Calculated properties

We ran r²SCAN+rVV10//rev-vdW-DF2 on IrH(CO)₃* dissociation into IrH(CO)₂* and CO* on Ir(111) (remark: the same calculation in rev-vdW-DF2 missed its lab check) and found that its activation barrier relative to the adsorbed reactant is 0.03 eV.

We ran PBE0-D3(BJ) on gaseous Si(NMe2)3(dmp) (dmp: 3-dimethylaminopropyl) and found that its dipole moment is 0.46 D, its HOMO level is -5.68 eV, its calculated HOMO-LUMO energy gap is 5.43 eV, its E_ZPE is 1095.9 kJ/mol, its absolute entropy at 298 K (standard state) is 649 J/(mol K) and its harmonic wavenumber of the most intense infrared absorption is 2973 1/cm.

We ran r²SCAN+rVV10 on a Cl atom (in ClGa; bonded to Ga) of reacted GaCl3 (split into ClGa (on Ru) and 2 × Cl (on Ru)) on pristine Ru(0001) (surface coverage 0.99 nm⁻²) (remark: other products may be lower) and found that its length of the Cl–Ga bond is 2.12 Å and its vertical distance above the highest heavy atom of the adsorbate-free surface is 4.1 Å.

We ran r²SCAN on r²SCAN+rVV10 geometries on a freestanding (1̄11)-oriented monoclinic ZrO₂ (P21/c) thin film with a thickness of 6 cation layers (bare, doped with 1 Ge for Zr per 44 Å² cell, dopants in the outermost cation layer) (remark: not checked against measurements) and found that its solution energy E_sol of Ge from rutile-type GeO₂, with release of monoclinic ZrO₂ is 0.542 eV per Ge and its vacuum-level step change ΔΔE_vac (doped minus undoped, dopant side minus opposite side) is -0.13 eV.

We ran detailed balance with unit sticking on r²SCAN+rVV10//rev-vdW-DF2 on cyclopentadiene on the Pt(111) surface (remark: the same calculation in rev-vdW-DF2 missed its lab check on binding energies) and found that its log10 of the desorption rate constant in s⁻¹ at 200 °C is -10.7, its log10 of the desorption rate constant in s⁻¹ at 300 °C is -5.6 and its log10 of the desorption rate constant in s⁻¹ at 400 °C is -2.0.

We ran r²SCAN+rVV10//rev-vdW-DF2 on CCHCHCO* dissociation into CHCHC* and CO* on Rh(211) (remark: not checked against measurements; the slab's lower magnetic state isn't used) and found that its reaction energy with each species adsorbed separately is -1.10 eV.

We ran PBE0-D3(BJ)//ωB97X-D3(BJ) on the product complex of the gas-phase ligand exchange Rh(Me-amd)(CO)2 + AlH3 → RhH(CO)2 + AlH2(Me-amd) (singlet; Me-amd: N,N'-dimethylacetamidinate) (remark: not checked against measurements) and found that its enthalpy relative to the separated reactants at 298 K is -254.0 kJ/mol.

When a Zn atom (bonded to 5 O at 1.96 to 2.20 Å) in In-Zn-O in the amorphous phase (In:Zn at. ratio 1:5) (pristine structure from quench run 2) is calculated with r²SCAN with semicore states (remark: such values missed their lab check; a learned potential made the glass), the C_Q(⁶⁷Zn) is 17.8 MHz.

We ran optB88-vdW//rev-vdW-DF2 on the reaction SiBr3* → SiBr2* + Br* on Si/Ti-terminated C54-TiSi2(131) (axes a < b < c) (remark: the same calculation in rev-vdW-DF2 missed its lab check; a reactant or product has no intact minimum; further bonds break past the saddle) and found that its activation barrier relative to the adsorbed reactant is 0.04 eV.

When a Ga atom (neighbours O at 1.82, 1.82, 1.86 and 1.88 Å; nearest metal Ga at 2.99 Å; 4.59 Å from the defect) at an O vacancy (charge +1; the missing O was bonded to 1 In, 1 Ga and 1 Zn; nearest metals Ga at 1.6 Å, In at 2.0 Å, Zn at 2.4 Å, Zn at 3.2 Å and Zn at 3.3 Å) in amorphous 1:1:2 indium-gallium-zinc oxide is calculated with HSE06 on r²SCAN geometries (remark: a learned potential made the glass; this form is never the stable one in HSE06), the N_s↑ − N_s↓ in the atom's PAW sphere is 0.001 electrons, the p contribution to the atom's net spin in its projector augmented-wave (PAW) sphere is 0.001 electrons and the spin-up minus spin-down d occupation in the atom's PAW sphere is 0.001 electrons.

We ran DFT (PBEsol) on the A step (close-packed, with a square microfacet) on the (111) surface of CoSi2 (fluorite structure, unreconstructed, terrace ending in a whole Si-Co-Si layer, one layer high, from the vicinal (223) surface with terraces 15.2 Å wide, lowest-energy edge termination in PBEsol at midway chemical potentials, whose least coordinated atom is Si with 5 neighbours, with 1 more Si atom per period than the crystal and its terraces would have) (remark: such dipoles came out smaller than the few measured ones) and found that its step dipole moment per repeat unit (positive when it reduces the work function) is 0.252 D.

We ran transition-state theory on optB88-vdW//r²SCAN+rVV10 on H2 adsorbed on a full inhibitor layer of CF3COOH (bound by CF3COOH + OH* → C2O2F3* + H2O; 3.6 per nm²) on a-Al₂O₃ with an OH site density of 7.2 sites/nm² (1.11 nm² periodic slab model) (remark: r2SCAN+rVV10 missed its lab check on layers' densities and losses; one patch of a glass that a learned potential made; the slab has a lower form) and found that its log10 of the rate coefficient for molecular desorption in s⁻¹ at 150 °C is 12.9.

When electron-impact ion-pair formation from gas-phase Ir(SiH₃)(CO) producing Ir(SiH₃)⁻ and CO⁺ is calculated with CCSD(T)//ωB97X-D3(BJ) (remark: not checked against measurements), the 0 K thermochemical threshold energy is 14.47 eV.

When an O atom (bonded to 2 In and 1 Ga; 3.83 Å from the defect) at interstitial H (charge -1; as a hydroxyl; nearest metals Ga at 2.5 Å, In at 2.7 Å, In at 3.0 Å, In at 3.0 Å and In at 3.3 Å) in amorphous 3:1:1 indium-gallium-zinc oxide is calculated with r2SCAN meta-GGA (remark: not checked against measurements; a learned potential made the glass; it may ionize in a larger cell; metals trap two of the electrons, and in HSE06 such forms are almost never as stable as charge +1; includes a lasting rearrangement of the glass; without the cell's charged background, about 0.2 eV higher per unit of positive charge; with the core hole its sign may differ), the initial-state ΔBE(O 1s) vs. the O mean in the defect-free film is -0.17 eV and the change in the atom's initial-state O 1s binding energy on introducing the defect is -0.32 eV.

We ran transition-state theory on rev-vdW-DF2//r²SCAN+rVV10 on the reaction Mo(CO)6 → Mo(CO)5* + CO* at a full inhibitor layer of butanal (bound by butanal → C4H7O* + ½ H2; 5.9 per nm²), less one molecule per cell, on bare Mo(110) surface (1.54 nm² supercell, gas pressure 10 Pa) (remark: not checked against measurements; with estimated vibrations) and found that its log10(r_net / s⁻¹) per site at 150 °C, competing reactions neglected is -22.4, its log10(r_net / s⁻¹) per site at 250 °C, competing reactions neglected is -18.8 and its log10(r_net / s⁻¹) per site at 350 °C, competing reactions neglected is -16.3.

When PH₃ adsorbed on hydroxylated m-HfO₂(001), 7.6 bridging OH nm⁻² (associative (non-dissociative) adsorption at 0.95 nm⁻²) is calculated with ωB97M-V//r²SCAN+rVV10 (remark: not checked against measurements), the adsorption energy E_ads (negative = exothermic) is -0.55 eV.